| compound | space group | system | theory | remark | result |
|---|---|---|---|---|---|
| antipolar orthorhombic (Pbca) ZrO2 co-doped with 6.25 cat.% Ge and 6.25 cat.% Ti | - | fully relaxed, single Zr28Ge2Ti2O64 SQS | LDA | not checked against measurements; the polar phase is strongly distorted | energy relative to the polar o-phase (Pca2_1) 15.0 meV per formula unit |
| wurtzite AlN | P63mc | Si on Al's site next to a vacancy of N, net spin 0 μB at charge -2 and 1 μB at charge -3 | HISS + one-dimensional multiphonon theory with HSE06 coupling | one charge is never the lowest (negative U); one vibration describes it poorly; such values missed their lab check badly, and real capture can be far faster | electron capture cross section by direct multiphonon emission at 300 K for the defect in charge state -2 8.7e-20 cm² |